Calculated properties

At the r2SCAN on HSE06 geometries level, the point defect Tc_{Al} in aluminum nitride (AlN) (charge +2, spin 1, about C3v symmetry) shows a summed spin population Σρ(Al) of 0.13 electrons, a summed spin population Σρ(N) of 0.44 electrons and a summed spin population Σρ(Tc) of 1.42 electrons.